First-principles data

With r2SCAN+rVV10 on rev-vdW-DF2 geometries, we obtain for an ordered monolayer of the carboxylic acid C7HF5O2 (R-COOH → RCOO* + ½ H2, R = pentafluorophenyl) on bare Pt(111) (4.28 molecules per nm², 2 per cell) (remark: this kind of calculation missed its lab check; such changes were mostly too negative) a Φ_coated − Φ_uncoated of -0.39 eV.
Calculations on a C atom (bonded to O and Co) of intact adsorbed Co(CO)3(NO) on adsorbate-free Mo(110) (coverage 0.89 per nm²) with PBEsol ΔSCF on r2SCAN+rVV10 geometries (remark: not checked against measurements) yield a C 1s BE shift (adsorbate-free surface WF added, ref. C bound to O and Co in Co(CO)3(NO) gas) of -3.23 eV.
Calculations on Au on Zn's site in zinc-blende ZnS (F-43m) with DD-RSH-CAM yield an Au–S nearest-neighbour bond length for charge +1 of 2.36 Å, a magnitude of the Au displacement from its lattice site for defect charge +1 of 0.27 Å, an Au–S nearest-neighbour bond length for charge 0 of 2.42 Å, a magnitude of the Au displacement from its lattice site for defect charge 0 of 0.07 Å, an Au–S nearest-neighbour bond length for charge -1 of 2.38 Å and a magnitude of the Au displacement from its lattice site for defect charge -1 of 0.40 Å.
With LAK on r2SCAN geometries, we obtain for an O atom (bonded to 4 In; 3.55 Å from the defect) at interstitial H (charge -1; as a hydroxyl; nearest metals Zn at 2.4 Å, In at 2.6 Å, In at 2.7 Å, Zn at 2.8 Å and In at 2.9 Å) in indium zinc oxide (amorphous, 2 In per 1 Zn) (remark: such values missed their lab check; a learned potential made the glass; it may ionize in a larger cell; metals trap two of the electrons, and in HSE06 such forms are almost never as stable as charge +1; includes a lasting rearrangement of the glass; the sign means little, as η is near 1) a nuclear quadrupole coupling constant C_Q of ¹⁷O of -2.05 MHz.
Calculations on a single Cu adatom on bare C54-TiSi2(001) with r2SCAN+rVV10 (remark: this method missed its lab check on barriers; the search for paths was incomplete; a lower site may have been missed; the adatom is metastable, as it's lower once it enters or rearranges the surface; it may sink or react before it hops; the thin slab distorts; the surface is metastable, as it has a lower form) yield a lowest hopping diffusion barrier of 1.162 eV.
Calculations on an O atom (neighbours Ga at 1.90 Å (which has 5 O), In at 2.10 Å (6 O), In at 2.15 Å (6 O)) in a-InGaZnO (In:Ga:Zn = 3:2:1) (defect-free, quenched sample 3, 1 eV broadening, energy scale calibrated to ZnO's measured peak) with LAK with a full core hole on r2SCAN geometries (remark: not checked against measurements; a learned potential made the glass) yield a maximum cross-section σ_max of the 1st of 4 O K-edge absorption peaks of 0.90 Mb, an absolute height of the 2nd of 4 peaks in the oxygen K-edge absorption spectrum of 0.86 Mb, an O K-edge absorption cross section at the 3rd of 4 peaks of 0.73 Mb and a σ_abs at the 4th of 4 O K-edge maxima of 0.33 Mb.
Calculations on a Ga atom (bonded to 4 O; 3.92 Å from the defect) at an O vacancy (charge 0; the missing O was bonded to 4 In; nearest metals In at 1.8 Å, In at 2.1 Å, In at 2.4 Å, In at 2.6 Å and In at 3.8 Å) in amorphous In-Ga-Zn oxide (In:Ga:Zn = 3:1:1) with HSE06 on r2SCAN geometries (remark: such values missed their lab check; a learned potential made the glass; the sign means little, as η is near 1) yield a ⁷¹Ga NMR quadrupolar coupling parameter C_Q of -23.6 MHz.
Calculations on NF3 adsorbed on bare InP(110) (coverage 0.68 per nm², intact) with r2SCAN+rVV10 (remark: this method missed its lab check; at best metastable, as a reacted form is lower in r2SCAN+rVV10) yield a binding energy to the surface (negative if bound) of -0.27 eV.
With HSE06-D3(BJ)//r2SCAN+rVV10 with a ωB97M-V cluster correction, we obtain for the etch step (*C)3Si• + PF5(g) → (*C)3SiF + PF4(g) (the dangling bond taking F from PF5) on H-terminated 4H-SiC(0001) (one H per surface Si atom) (0.98 nm² cell) (remark: not checked against measurements; on the hexagonally stacked one of this polytype's two terraces) an energy of adsorption before reaction (negative = favourable) of -0.22 eV, a net energy change from isolated reactants to isolated products of -1.16 eV, a reaction energy from separated reactants to adsorbed products of -1.45 eV and an energy required to desorb the volatile reaction product of 0.28 eV.
Calculations on Co(tmeda)(CH3)Cl adsorbed on Co(0001) (tmeda: tetramethylethylenediamine) with rev-vdW-DF2 (remark: this method missed its lab check; some starts fell apart, so it may be short-lived) yield an E_form (ref. Co(s), CH4(g), NH3(g), HCl(g), H2(g)) of 4.36 eV.
Calculations on solid Al(CNtBu)(tBu)3 (molecular crystal, space group P21/c, 8 formula units per primitive cell) with PBE0-D4//rev-vdW-DF2 (remark: the same calculation in rev-vdW-DF2 missed its lab check on differences between like compounds) yield a static sublimation energy without vibrational contributions of 96.8 kJ/mol, an estimated sublimation enthalpy ΔH_sub at 298 K (static ΔE_sub − 2RT) of 91.8 kJ/mol and a D4 dispersion correction to the static sublimation energy of 100.3 kJ/mol.
Calculations on an Ag-on-Hf substitution (AgHf) in hafnon (hafnium orthosilicate) with DD-RSH-CAM yield a most positive thermodynamically stable charge state of 1 e and a lowest stable charge state of -3 e.